First-principles data

NiPtCoFe3 (space group P4mm) by PET-OMat-S (machine-learned potential) => second-order elastic constant C44 104.2 GPa, νH 0.337, longitudinal wave velocity of the polycrystalline aggregate 5.050 km/s, transverse acoustic velocity vT in polycrystalline form 2.504 km/s, elastic-constant Debye temperature TD 362.4 K
HgAg2SiSe4 (100) (space group I-42m), 11.7 Å thick film by DFT-HSE06 => average nearest-neighbour interatomic distance 2.387 Å, z_max − z_min of the slab's atomic positions 12.02 Å, min. internuclear distance 2.219 Å